{"formula": "Rb2Fe4O7", "sg": "P-31m", "xc": "r²SCAN+U", "density [g/cm³]": 5.04, "energy above competing phases [meV/atom]": 21}
{"formula": "Fe3O5", "sg": "P-1", "xc": "r²SCAN+U", "density [g/cm³]": 4.99, "states at Fermi level [per eV per atom]": 0.012}
{"formula": "Zr2Si", "sg": "I4/mmm", "xc": "r2SCAN meta-GGA", "density [g/cm³]": 5.98, "cohesive energy [eV/atom]": 6.08, "states at Fermi level [per eV per atom]": 0.54, "expt.": "Zr2Si (C16 tetragonal, I4/mcm): density = 5.96 g/cm³"}
{"formula": "NdCo2Ge2", "sg": "I4/mmm", "xc": "r2SCAN meta-GGA", "density [g/cm³]": 8.13, "energy above competing phases [meV/atom]": -36, "states at Fermi level [per eV per atom]": 0.54}
{"formula": "CeAu2In", "sg": "Fm-3m", "xc": "r2SCAN meta-GGA", "density [g/cm³]": 11.94, "cohesive energy [eV/atom]": 4.03, "states at Fermi level [per eV per atom]": 0.58}
{"formula": "BiMg2VO6", "sg": "Cmcm", "xc": "r2SCAN meta-GGA", "density [g/cm³]": 5.07, "energy above competing phases [meV/atom]": 6, "cohesive energy [eV/atom]": 5.22, "expt.": "density = 5.093 g/cm³ (single crystal, calculated from X-ray cell, single-crystal X-ray diffraction)"}
{"formula": "PtZnGa", "sg": "P4_2/mmc", "xc": "r2SCAN meta-GGA", "density [g/cm³]": 10.60, "energy above competing phases [meV/atom]": 32, "cohesive energy [eV/atom]": 3.87, "states at Fermi level [per eV per atom]": 0.37}
{"formula": "SrIrF7", "sg": "C2/m", "xc": "GGA-PBE", "density [g/cm³]": 4.87, "energy above competing phases [meV/atom]": 3, "cohesive energy [eV/atom]": 4.20}